Simulation summary

With r2SCAN+rVV10, we obtain for Pr4SnBi2 (I-42d) a volume of 33 A^3/atom.